Calculated properties

| Crystal | Symmetry | Functional | Shear modulus [GPa] | Young's modulus [GPa] |
|---|---|---|---|---|
| Mo₂Ga₃ | P4/m | DFT-r2SCAN | 74 | 194 |
| Gd15TiSi8O40 | P1 | DFT-r2SCAN | 56 | 147 |